Simulation summary

triclinic RhAgP2O8 (P-1), neutral P_i defect, 36-atom simulation cell, with respect to the elemental phases by r2SCAN → formation energy -2.24 eV
orthorhombic VMo2TaS8 (Imm2), neutral Vac_S defect (site 3 of 4), 24-atom simulation cell, with respect to the elemental phases by r2SCAN+D3(BJ) → formation energy 3.55 eV
trigonal NaLiBe2P2 (P-3m1), neutral V_Na defect, 54-atom simulation cell, with respect to the elemental phases by r2SCAN → formation energy 2.43 eV
trigonal NaLiTa2S4 (P-3m1), neutral Ta_Na defect, 72-atom simulation cell, with respect to the elemental phases by LDA (remark: doubtful: it includes the strain energy of another functional's geometry) → formation energy 4.32 eV
cubic TaNi7 (Fm-3m), neutral V_Ni defect (next to 12 Ni), supercell of 32 atoms, under tantalum-rich conditions by PET-OMat-S (machine-learned potential) → formation energy 1.56 eV
tetragonal Sr2Ir4SnSb3 (P-4m2), neutral V_Sr defect, 30-atom simulation cell, with respect to the elemental phases by PBEsol → formation energy 3.60 eV
tetragonal MgLaZnIn2 (I-4m2), neutral V_In defect, 25-atom simulation cell, with respect to the elemental phases by r2SCAN+SOC (remark: doubtful: it includes the strain energy of another functional's geometry) → formation energy 1.06 eV
rhombohedral Ti2WTa2C5 (R3m), neutral C_i defect, 40-atom simulation cell, with respect to the elemental phases by r2SCAN → formation energy 5.22 eV
rhombohedral Ga2Al2N3P (R3m), neutral V_N defect (site 3 of 3), 32-atom simulation cell, with respect to the elemental phases by PBEsol → formation energy 3.53 eV
monoclinic Ge5Si2C9 (Pm), neutral V_C defect (site 8 of 9), 32-atom simulation cell, with respect to the elemental phases by r2SCAN (remark: doubtful: it includes the strain energy of another functional's geometry) → formation energy 0.10 eV
CsKSiH6 (F-43m), neutral H interstitial, 72-atom cell, from the pure elements by r2SCAN → formation energy 1.27 eV
triclinic Hf2TiMo3N6 (P1), neutral V_N defect (site 1 of 2), 36-atom simulation cell, with respect to the elemental phases by PBEsol → formation energy 3.37 eV
rhombohedral Zr2B (R3m), neutral V_Zr defect (site 1 of 4), supercell of 24 atoms, under zirconium-rich conditions by PET-MAD-S 1.6 (machine-learned potential) → formation energy 3.94 eV
trigonal Bi5SbTe9 (P3m1), neutral V_Bi defect (site 1 of 5), 45-atom simulation cell, with respect to the elemental phases by r2SCAN+D3(BJ)-ATM+SOC → formation energy 2.43 eV
monoclinic Hg3Zn3SeTe5 (Pm), neutral V_Hg defect (site 2 of 3), 24-atom simulation cell, with respect to the elemental phases by LDA (remark: doubtful: it includes the strain energy of another functional's geometry) → formation energy 1.96 eV
In5GaP2Sb4 (Pmm2), neutral In vacancy (site 5 of 5), 24-atom cell, from the pure elements by PBEsol → formation energy 2.53 eV